compound; case; theory; remark; quadrupole coupling C_Q of ¹¹⁵In [MHz]
a-InGaZnO4 at a low density of 5.53 g/cm³; "In atom (bonded to 5 O; 3.76 Å from the defect) at an O vacancy holding one H (charge -1; as H on metal; the missing O was bonded to 2 In and 1 Ga; nearest metals In at 1.4 Å, In at 2.1 Å, Ga at 2.7 Å, Ga at 3.2 Å and Zn at 3.2 Å)"; LAK on r2SCAN geometries; "such values missed their lab check, which had only other elements; a learned potential made the glass; it may ionize in a larger cell; metals trap two of the electrons, and in HSE06 such forms are almost never as stable as charge +1"; -229